formula  symmetry  theory  result
La4Ag2In5  P2/m  r²SCAN  shortest Ag–Ag distance 2.86 angstrom; nearest-neighbour bond length d(Ag–In) 3.06 angstrom; shortest In–In distance 3.08 angstrom; nearest-neighbour bond length d(La–Ag) 3.23 angstrom
Tl2CuPu3O12  C2/m  r²SCAN  nearest-neighbour bond length d(Pu–O) 1.76 angstrom; nearest-neighbour bond length d(Cu–O) 1.90 angstrom; nearest-neighbour bond length d(Tl–O) 2.69 angstrom
Mg3Au5  Cmmm  r²SCAN  nearest-neighbour bond length d(Mg–Au) 2.70 angstrom; shortest Au–Au distance 2.82 angstrom
YCoGe2  Immm  r²SCAN  nearest-neighbour bond length d(Co–Ge) 2.33 angstrom; nearest-neighbour bond length d(Y–Ge) 2.88 angstrom; nearest-neighbour bond length d(Y–Co) 3.09 angstrom
Y2Ta4Zn3C3  C2/c  r²SCAN  nearest-neighbour bond length d(Ta–C) 2.14 angstrom; nearest-neighbour bond length d(Y–C) 2.49 angstrom; shortest Zn–Zn distance 2.79 angstrom
PbBeGeO4  Cm  r²SCAN  nearest-neighbour bond length d(Be–O) 1.62 angstrom; nearest-neighbour bond length d(Ge–O) 1.74 angstrom; nearest-neighbour bond length d(Pb–O) 2.30 angstrom
Cs4NaAg3F12  I4/mmm  r²SCAN  nearest-neighbour bond length d(Ag–F) 2.08 angstrom; nearest-neighbour bond length d(Na–F) 2.24 angstrom; nearest-neighbour bond length d(Cs–F) 3.12 angstrom
CuInZrS3  P21/m  r²SCAN  nearest-neighbour bond length d(Cu–S) 2.30 angstrom; nearest-neighbour bond length d(Zr–S) 2.51 angstrom; nearest-neighbour bond length d(In–S) 3.14 angstrom
C6H6Cl2N4O2  P-1  r2SCAN+rVV10  nearest-neighbour bond length d(H–N) 1.02 angstrom; nearest-neighbour bond length d(C–H) 1.09 angstrom; nearest-neighbour bond length d(C–O) 1.21 angstrom; nearest-neighbour bond length d(C–N) 1.31 angstrom; nearest-neighbour bond length d(C–Cl) 1.72 angstrom
Zr3PdAl3Si2  P-62m  r²SCAN  nearest-neighbour bond length d(Pd–Al) 2.56 angstrom; nearest-neighbour bond length d(Al–Si) 2.58 angstrom; nearest-neighbour bond length d(Zr–Si) 2.80 angstrom
SrLa2Ni  R3m  r²SCAN  nearest-neighbour bond length d(La–Ni) 2.82 angstrom; shortest Sr–Sr distance 4.16 angstrom
Ca3Ni4Cu2  C2/m  r²SCAN  nearest-neighbour bond length d(Ni–Cu) 2.38 angstrom; shortest Ni–Ni distance 2.40 angstrom; nearest-neighbour bond length d(Ca–Ni) 2.67 angstrom